{"compound": "cubic double perovskite Ba₂ScTaO₆", "method": "r²SCAN", "volume [Å³ per atom]": 14.0}
{"compound": "HgAlTeI", "space_group": "P3m1", "method": "DD-RSH-CAM", "theoretical band-gap energy [eV]": 3.21}